Calculated properties

When nitrogen at the oxygen position (NO) in ferroelectric orthorhombic HfO₂ (O site in a shell of 4 Hf, mean radius 2.18 Å, charge states 0 and -1 with net moments of 1 μB and 0 μB respectively, the 0 state being metastable) is calculated with r²SCAN + one-dimensional multiphonon theory with HSE06 coupling (remark: near or past the s-wave limit, so it only shows fast capture; depends on where the coupling is taken; such values missed their lab check badly, and real capture can be far faster), the direct multiphonon hole capture cross-section at room temperature, charge state -1 is 1.1e-13 cm².
We ran r²SCAN + one-dimensional multiphonon theory with HSE06 coupling on C on O's site in hexagonal La2O3 (P-3m1) (net spin 1 μB at charge +3 and 2 μB at charge +2, in a metastable form at charge +2) (remark: one charge is never the lowest (negative U); from an extrapolated curve; near or past the s-wave limit, so it only shows fast capture; such values missed their lab check badly, and real capture can be far faster) and found that its electron capture cross-section σn at room temperature via direct multiphonon emission, defect charge q = +3 before capture is 2.5e-13 cm².